KNbO3 (R3m) by r2SCAN meta-GGA → mass per unit volume 2.15 g/cm^3, energy above the lowest-energy combination of other phases 795 meV atom⁻¹, cohesive energy per atom 5.14 eV per atom; vs lab value: KNbO3 (Amm2): density = 4.59 g/cm³ (298 K)
hexagonal NiO3Ra (#194) by r2SCAN+U → mass per unit volume 7.90 g/cm^3, energy above the lowest-energy combination of other phases -83 meV atom⁻¹
rhombohedral InPb2Te (#166) by DFT (PBE) → mass per unit volume 8.17 g/cm^3, energy above the lowest-energy combination of other phases 172 meV atom⁻¹, cohesive energy per atom 2.69 eV per atom, N(EF) 0.49 per eV per atom
hexagonal BaMo3S3 (#176) by r2SCAN+rVV10 → mass per unit volume 6.09 g/cm^3, energy above the lowest-energy combination of other phases 70 meV atom⁻¹, cohesive energy per atom 5.30 eV per atom, N(EF) 0.31 per eV per atom
α-sodium trioxovanadate(V) (#15) by r2SCAN meta-GGA → mass per unit volume 2.93 g/cm^3, energy above the lowest-energy combination of other phases -45 meV atom⁻¹, cohesive energy per atom 5.36 eV per atom; vs lab value: density = 2.91 g/cm³ (α, monoclinic, single crystal, directly measured)
cubic AsNa2O6Ta (#225) by r2SCAN meta-GGA → mass per unit volume 6.14 g/cm^3, energy above the lowest-energy combination of other phases 70 meV atom⁻¹, cohesive energy per atom 5.20 eV per atom
orthorhombic dithallium tritelluride (#63) by r2SCAN meta-GGA → mass per unit volume 7.05 g/cm^3, cohesive energy per atom 2.39 eV per atom; vs lab value: Tl2Te3 (monoclinic, Cc): density = 7.988 g/cm³ (X-ray density, X-ray diffraction)
KMn2SbSe (I4mm) by r2SCAN+rVV10 → mass per unit volume 4.48 g/cm^3, energy above the lowest-energy combination of other phases -3 meV atom⁻¹, cohesive energy per atom 3.42 eV per atom
Na3Sc(BO3)2 (P-3m1) by r2SCAN meta-GGA → mass per unit volume 2.73 g/cm^3, energy above the lowest-energy combination of other phases 25 meV atom⁻¹, cohesive energy per atom 5.71 eV per atom
tetragonal CsInS2 (#122) by r2SCAN meta-GGA → mass per unit volume 3.98 g/cm^3, cohesive energy per atom 3.39 eV per atom
trigonal BiPb3ScTh3 (#156) by r2SCAN meta-GGA → mass per unit volume 9.85 g/cm^3, energy above the lowest-energy combination of other phases 122 meV atom⁻¹, cohesive energy per atom 4.54 eV per atom, N(EF) 0.32 per eV per atom
NaAgSn2Te4 (R-3m) by r2SCAN+rVV10 → mass per unit volume 6.34 g/cm^3, energy above the lowest-energy combination of other phases -4 meV atom⁻¹, cohesive energy per atom 3.06 eV per atom, N(EF) 0.25 per eV per atom